1. Sn3TeSeS2 (P-1): PET-OMat-S (machine-learned potential) isotropic aggregate VS 1.429 km/s, elastic Debye temperature θD 153.7 K
2. Ag2SiS3 (Cmc21): PBEsol isotropic aggregate VS 1.957 km/s, elastic Debye temperature θD 240.0 K
3. MoWS3 (Pm): SevenNet-l3i5 (machine-learned potential) isotropic aggregate VS 2.328 km/s, elastic Debye temperature θD 303.6 K
4. Ta3VFe4P4 (Pm): PET-OMat-S (machine-learned potential) isotropic aggregate VS 3.616 km/s, elastic Debye temperature θD 517.6 K
5. La10Ag8ZnCu (I4/mmm): MACE-MPA-0 (machine-learned potential) isotropic aggregate VS 1.535 km/s, elastic Debye temperature θD 169.7 K
6. Si6CSn2Ge3 (C2): SevenNet-0 (machine-learned potential) isotropic aggregate VS 2.421 km/s, elastic Debye temperature θD 294.3 K
7. Be2Zn2CdSSe4 (Imm2): PET-OMat-S (machine-learned potential) isotropic aggregate VS 2.565 km/s, elastic Debye temperature θD 306.7 K
8. VCr2Pd (Ama2): SevenNet-l3i5 (machine-learned potential) isotropic aggregate VS 2.120 km/s, elastic Debye temperature θD 304.0 K
9. Ca3Zn3Cd (Imm2): r2SCAN isotropic aggregate VS 2.080 km/s, elastic Debye temperature θD 235.3 K
10. Li3Al2GaO6 (C2/m): SevenNet-0 (machine-learned potential) isotropic aggregate VS 4.357 km/s, elastic Debye temperature θD 703.6 K
11. Fe5Co2Rh (I4/mmm): LDA isotropic aggregate VS 3.336 km/s, elastic Debye temperature θD 496.4 K
12. TaW5Au2 (P-4m2): PET-OMAD-S (machine-learned potential) isotropic aggregate VS 1.907 km/s, elastic Debye temperature θD 253.8 K
13. Ir5RhPt2Al8 (Fmmm): PET-OMat-S (machine-learned potential) isotropic aggregate VS 2.812 km/s, elastic Debye temperature θD 388.2 K
14. ordered CsKTe0.75Se0.25 (I4mm): PBEsol isotropic aggregate VS 1.247 km/s, elastic Debye temperature θD 118.1 K
15. ordered ZnSi0.5Ge0.5P1.5Sb0.5 (P1): PET-OMat-S (machine-learned potential) isotropic aggregate VS 3.183 km/s, elastic Debye temperature θD 375.5 K
16. NbW2Mo (Immm): PBEsol isotropic aggregate VS 2.932 km/s, elastic Debye temperature θD 387.3 K
17. Mn2Rh3Ge (P-3m1): PBEsol isotropic aggregate VS 3.079 km/s, elastic Debye temperature θD 431.0 K
18. GdLa2O3 (P-3m1): r2SCAN isotropic aggregate VS 2.958 km/s, elastic Debye temperature θD 387.3 K
19. antimony oxysulfide (Cmc21): WC (remark: doubtful: it relaxed to a cell whose proportions differ from the given one's by over 8%) isotropic aggregate VS 2.069 km/s, elastic Debye temperature θD 250.4 K
20. ordered SnSe0.25S0.25Te0.5 (Pm): r2SCAN isotropic aggregate VS 1.574 km/s, elastic Debye temperature θD 165.8 K
21. Ca3MgS2O2 (Cmmm): PBEsol isotropic aggregate VS 4.245 km/s, elastic Debye temperature θD 537.7 K
22. ordered LaSe0.5S1.5 (Pc): MACE-MPA-0 (machine-learned potential) isotropic aggregate VS 2.627 km/s, elastic Debye temperature θD 303.1 K
23. MgLi2SiSeS3 (Cm): PET-OMat-S (machine-learned potential) isotropic aggregate VS 2.881 km/s, elastic Debye temperature θD 346.2 K
24. ordered Nb2MoSi0.5Ge1.5 (Amm2): PET-OMat-S (machine-learned potential) isotropic aggregate VS 3.332 km/s, elastic Debye temperature θD 436.4 K
25. Cr2Co3Ni3S8 (F222): PET-OMat-S (machine-learned potential) isotropic aggregate VS 2.435 km/s, elastic Debye temperature θD 313.2 K
26. Pb2SiGeO6 (Fm-3m): MACE-MPA-0 (machine-learned potential) isotropic aggregate VS 2.988 km/s, elastic Debye temperature θD 441.1 K
27. ordered ZnSn0.5Ge0.5N2 (Pc): PET-OMat-S+D3(BJ) (machine-learned potential) isotropic aggregate VS 3.551 km/s, elastic Debye temperature θD 507.4 K
28. Au10ZnAgSb2 (I4/mmm): PET-MAD-S 1.6 (machine-learned potential) isotropic aggregate VS 0.997 km/s, elastic Debye temperature θD 125.1 K
29. MgCd2CuO4 (Cmmm): PBEsol isotropic aggregate VS 2.652 km/s, elastic Debye temperature θD 390.7 K
30. TaNbVW9 (Imm2): r2SCAN isotropic aggregate VS 2.706 km/s, elastic Debye temperature θD 357.8 K
31. Y3LuSi4 (Cm): PBEsol isotropic aggregate VS 3.470 km/s, elastic Debye temperature θD 415.9 K
32. V3WC4 (Fmm2): PET-OMat-S (machine-learned potential) isotropic aggregate VS 4.655 km/s, elastic Debye temperature θD 726.6 K